Computed values

Formula & Space group & Case & Theory & Remark & Result \\
\hline
Mg-Ir compound MgIr$_{3}$ & #44 & -1.5% biaxial strain in the (001) plane & DFT (r2SCAN) & - & lowest optical phonon at the zone centre (negative if imaginary) 122.7 cm⁻¹ \\
ZrZnGa2 & P4/mmm & - & DFT (PBEsol) & - & density of states within about 0.2 eV of the Fermi level 0.252 states/eV per atom; mean Fermi velocity 8.685 10⁵ m/s; shear modulus (Hill average) 72.10 GPa; Young's modulus (Hill average) 178.6 GPa; elastic constant C11 201.6 GPa; elastic constant C12 67.01 GPa \\
Fe-Ni compound FeNi$_{4}$ & #71 & -1.5% biaxial strain in the (100) plane & DFT (PBEsol) & without LO-TO splitting & highest zone-center phonon frequency 294 cm-1 \\
lithium calcium arsenide LiCaAs & #129 & - & BLYP & - & calculated smallest direct gap 1.266 eV \\
Br1 I2 & #5 & +1% uniaxial strain along [010] & HSE06+D3 & doubtful: it relaxed to a cell whose proportions differ from the given one's by over 8% & volume 45.6 Å³/atom \\
Lu4 Mg1 N2 Ti2 Zn1 & #139 & on the lattice of Sc4Ti2MgZnN2 & DFT (PBEsol) & - & density of states within about 0.2 eV of the Fermi level 0.614 states/eV per atom \\
Ti-Ag compound Ti$_{2}$Ag & #139 & - & DFT (PBEsol) & - & resistivity from phonons at 300 K (in the basal plane) 29.13 μΩ cm; resistivity from phonons at 300 K (along c) 19.71 μΩ cm; electron-phonon coupling constant λ 0.355; electrons' mean free path at 300 K 6.239 nm \\
calcium gold aluminum germanide CaAuAl$_{4}$Ge$_{2}$ & #166 & - & r2SCAN+rVV10+SOC & - & density of states within about 0.2 eV of the Fermi level 0.159 states/eV per atom \\
Ca-Pt-In compound CaPtIn$_{2}$ & #63 & - & optB88-vdW & doubtful: it includes the strain energy of another functional's geometry & formation energy -0.70 eV/atom \\
Ca1 Co2 Ge1 Si1 & #42 & - & hybrid DFT (HSE06) & - & volume 15.2 Å³/atom \\
Ga2 P1 Sb1 & #160 & -2.4% uniaxial strain along [0001] & PET-MAD-S 1.6 (machine-learned potential) & - & volume 24.1 Å³/atom \\
anticotunnite lithium oxide & - & +1% uniaxial strain along [010] & HISS & - & calculated smallest direct gap 8.505 eV \\
Sc-Ag-Pd-In compound ScAgPdIn & #216 & - & DFT (r2SCAN) & without LO-TO splitting & highest zone-center phonon frequency 205 cm-1 \\
Al1 Ga1 S1 Se1 & #156 & - & rVV10 & - & highest zone-centre vibration of the computed cell 408.6 cm⁻¹ \\
sodium gold hafnium telluride NaAu$_{3}$HfTe$_{4}$ & #215 & - & SevenNet-l3i5 (machine-learned potential) & - & formation energy -0.52 eV/atom \\
RuIn3 & P42/mnm & +0.8% uniaxial strain along [110] & mBJ & - & calculated band gap 0.27 eV \\